According to PET-OMat-S (machine-learned potential), a neutral Co-on-Si antisite in fluorite-type CoSi2 (Fm-3m) (24-atom cell, Si-rich) has a formation energy of 2.2 eV.
At the rVV10 level, a neutral In-on-Ga antisite in InGaSSe (P-6m2) (32-atom cell, from the pure elements) shows a formation energy of 0.3 eV.
At the SevenNet-0 (machine-learned potential) level, a neutral vacant Si site (VSi) in ordered Sn₀.₅Si₀.₅O₂ (I4₁/amd, #141) (relative to the pure elements, supercell of 36 atoms) shows a formation energy of 13.4 eV.
According to DFT (PBEsol), a neutral vacant N site (VN) (site 3 of 8) in ordered Ge₁.₅Si₁.₅N₄ (P3, #143) (relative to the pure elements, supercell of 28 atoms) (remark: doubtful) has a formation energy of 5.6 eV.
At the DFT (PBE) level, a neutral vacant O site (VO) (next to 3 Mg and 1 Ti) in inverse spinel dimagnesium titanate (Imma, #74) (relative to the pure elements, supercell of 28 atoms) shows a formation energy of 6.0 eV.
According to r2SCAN meta-GGA, a neutral vacant S site (VS) in germanium(II) sulfide (R3m, #160) (Ge-rich limit, 32-atom supercell) (remark: doubtful: it includes the strain energy of another functional's geometry) has a formation energy of 1.3 eV.
At the DFT-LDA level, a neutral vacant Na site (VNa) in Na₂Ti₂Sb₂O (I4/mmm, #139) (relative to the pure elements, supercell of 35 atoms) (remark: doubtful: it includes the strain energy of another functional's geometry) shows a formation energy of 1.2 eV.
At the SevenNet-0 (machine-learned potential) level, neutral O in an interstitial position (Oᵢ) in tantalum(IV) carbide (I4/mmm, #139) (C-rich chemical potentials, 32 atoms per supercell, biaxial ε∥ = -1.6% in (001)) shows a formation energy of 1.0 eV.
According to DFT-LDA, a neutral vacant Au site (VAu) in L12 Au₃Ag (Ag-rich limit, 32-atom supercell) (remark: doubtful: it includes the strain energy of another functional's geometry) has a formation energy of 1.5 eV.
At the PET-OMat-S (machine-learned potential) level, a neutral C-on-Si antisite (CSi) (site 5 of 5) in Si₅C₃Ge₂ (R3m, #160) (relative to the pure elements, supercell of 30 atoms) shows a formation energy of 4.2 eV.
According to DFT-LDA, a neutral N-on-C antisite in Nb3CN2 (P-6m2) (24-atom cell, from the pure elements) (remark: doubtful: it includes the strain energy of another functional's geometry) has a formation energy of -2.6 eV.
According to r2SCAN+rVV10, a neutral vacant Pb site (VPb) in PbZnS₂ (P6₃mc, #186) (relative to the pure elements, supercell of 32 atoms) (remark: doubtful: it includes the strain energy of another functional's geometry) has a formation energy of 3.2 eV.